First-principles data

| Crystal | Symmetry | Case | Method | Remark | Result |
|---|---|---|---|---|---|
| the Y adatom on Al/Y-terminated D019 Al3Y(0001) | - | ideal cut | RPBE | not checked against measurements; this ideal face wouldn't be stable in equilibrium | effective formation energy (stoichiometric bulk reference, 300 °C) 0.37 eV |
| gaseous InMe3(NMe3) | - | name: trimethyl(trimethylamine)indium | ωB97M-V//ωB97X-D3(BJ) | - | carbon 2p content of the orbital vacated by vertical electron removal 76 %; indium 5p content of the orbital vacated by vertical electron removal 11 %; hydrogen 1s content of the orbital vacated by vertical electron removal 5 %; carbon 2s content of the orbital vacated by vertical electron removal 5 %; rms radius of the hole orbital for vertical ionization 2.1 Å |
| the reaction CH2CO* → CH2* + CO* on Pt(111) | - | - | RPBE//rev-vdW-DF2 | not checked against measurements | ΔEr (each adsorbed species calculated separately) -0.35 eV |
| H-covered Si(001)-(2×1) with unrebonded SB step edges, apart from the reacting sites | - | reaction SiH3* + H* → SiH2* + H2(g) (elimination from an adsorbed fragment; the group's H leaves with the other site's H) at two neighbouring atoms of a step's edge (Si-SiH3 and Si-H), 4.73 nm² surface cell | rev-vdW-DF2//r2SCAN+rVV10 | not checked against measurements | reaction energy to separated products at the most favourable site found 1.03 eV |
| clean Cu(110) surface after uptake of 2.8 O atoms/nm² | - | reaction O(g) → O(surface), 0.72 nm² surface cell | rev-vdW-DF2//r2SCAN+rVV10 | r2SCAN+rVV10 missed its lab check; a rebuilt layer, which a real surface needn't reach | average reaction energy from zero to this coverage -4.90 eV |
| reaction Rh(acac)(cod)* → Rh(CH3C(O)CHC(CH2)O)(cod)* + H* on Rh(211) | - | acac: acetylacetonate, cod: 1,5-cyclooctadiene | RPBE//rev-vdW-DF2 | this method puts whole depositions too far uphill | ΔEr (each adsorbed species calculated separately) -0.58 eV |
| cubic Mo | Im-3m | substrate-free layer, 1.42 nm thick, parallel to the (100) plane, 9-layer slab | RPBE on rescaled r2SCAN geometries | not checked against measurements | per-atom excess energy E_exc vs. bulk (0 K) 0.427 eV atom⁻¹; excess energy normalized by the nominal surface area at 0 K 3.06 J/m2 |
| system of one He atom and a single unsupported 1H-TaS2 sheet without defects | - | in its well within the opening | rev-vdW-DF2 | - | d⊥ from the sheet midplane 0.00 Å; AIM atomic charge q(He) -0.10 e; shortest distance between the guest He and the Ta atoms of the sheet 2.04 Å; pore dilation (average lateral displacement of the closest sheet atoms away from the guest species) 0.12 Å; largest shift in position of a sheet atom 0.12 Å; total magnetic moment 0.00 μB |